Calculated properties

Within HSE06@PBE, LaSO (Cmce, No. 64) is found to have a calculated smallest direct gap of 3.146 eV.

ScVSi4 (F222) was studied in PET-OMat-S (machine-learned potential), where its shear modulus (Hill average) equals 87.00 GPa, its Young's modulus (Hill average) equals 210.5 GPa, its Poisson's ratio (Hill average) equals 0.210, its longitudinal speed of sound in a polycrystal equals 7.733 km/s, its transverse speed of sound in a polycrystal equals 4.686 km/s and its elastic Debye temperature equals 631.6 K.

Within PBE, the (010) surface of Zn2SnO4 (Pbam) (14.6 Å film) is found to have an ionization energy of 6.20 eV. In the lab, Zn2SnO4 (Fd-3m) shows an ionisation energy of 7.94 eV.

Within vdW-DF-cx, a (110)-oriented Al2NiRu surface (P4/mmm, No. 123) (6.4 Å thin film) is found to have a work function of 4.69 eV.

Within r2SCAN+D4+SOC, the (100) surface of AlGa2N3 (Imm2) (6.3 Å film) (remark: doubtful: it includes the strain energy of another functional's geometry) is found to have a surface energy of 2.39 J/m2.

Within PBE, Sb_Nb (site 1 of 2) in CrWNbN3 (P3m1, No. 156) (dopant: Sb, 25%) is found to have a density of states within about 0.4 eV of the Fermi level of 0.483 states/eV per atom, a spin polarisation near the Fermi level of 18.34 %, a net spin moment of the cell of 6.012 μB and a largest spin moment on one atom of 1.929 μB.

The (010) surface of orthorhombic NiGe (Pnma) (5.2 Å film) was studied in LDA, where its work function equals 4.77 eV.

Within rev-vdW-DF2, Si_C (site 1 of 2) in graphite (carbon) (P63/mmc, No. 194) (site fraction 1/36) (remark: doubtful) is found to have a substitution energy of 3.93 eV.